DFT results

solid La2(C5H4Me)4(OiPr)2, molecular crystal, space group P21/c, 2 formula units per primitive cell, hypothetical packing copied from the Y analogue; rev-vdW-DF2; average length of the La–O bonds: 2.370 angstrom; average length of the La–C bonds: 2.832 angstrom; mean bridged lanthanum–lanthanum distance: 3.786 angstrom; shortest intermolecular d(C···H): 2.56 angstrom; smallest intermolecular H–H separation: 2.18 angstrom; smallest intermolecular C–C separation: 3.57 angstrom